The (10-10) surface of CaCd2 (P63/mmc) (15.4 Å film) was studied in r²SCAN, where its electronic density of states near the Fermi level (within about 0.2 eV) equals 0.506 states/eV per atom. Rb8Na4Bi3As (Imm2) was studied in MACE-MPA-0 (machine-learned potential), where its bulk modulus K equals 10 GPa. Within r²SCAN, Al substituting for B in Pt3B (P6322) (1 in 6) is found to have an a-axis lattice constant of 5.268 Å, a unit-cell parameter c of 4.748 Å, a mean distance between the dopant and its 6 nearest neighbours of 2.363 Å and a relative variation of the volume per atom of 4.168 %. Within r²SCAN, ZrScCo₄Al₂ (P4/mmm) is found to have a heat of formation of -0.39 eV/atom. A Ga-on-Al substitution in LaYPd₄Al₂ (P6̄m2) (1 in 8) was studied in PET-MAD-S 1.6 (machine-learned potential), where its ΔE_sub equals 0.09 eV. W₂Ga₂Al₇ (C2/m) was studied in r²SCAN, where its a-axis lattice constant equals 7.042 Å, its b equals 8.150 Å, its unit-cell parameter c equals 6.552 Å, its ρ_calc equals 6.562 g/cm^3, its average nearest-neighbor distance ⟨dNN⟩ equals 2.588 Å and its cell angle beta (conventional cell) equals 110.5 deg. The (11-20) surface of RbScHgBr6 (P312) (10.6 Å film) was studied in HSE, where its calculated Eg equals 3.29 eV. A neutral Zr vacancy (site 3 of 3) in Zr5TiN6 (C2/m) (36-atom cell) was studied in HSE, where its electronic density of states near the Fermi level (within about 0.4 eV) equals 0.256 states/eV per atom.